First-principles data

crystal	case	functional	remark	C 1s XPS peak position on a binding-energy scale zeroed at the adsorbate-free surface's vacuum level and calibrated with one measured line [eV]
trimethylsilylated α-cristobalite SiO2(101) (2.4 OSiMe3/nm², 2.4 OH/nm²)	surface C atom (bonded to 3 H, and to C of the adsorbate; 2.0 Å below the adsorbate-free surface's top heavy atom) beside reacted hexafluorobutadiene (turned into C5H3F6 (with CH3 from the slab, on Si)), at a coverage of 0.61/nm²	r2SCAN ΔSCF on r2SCAN+rVV10 geometries	its lab check passed, but had no case like this; one of several forms of this termination; other products may be lower	289.69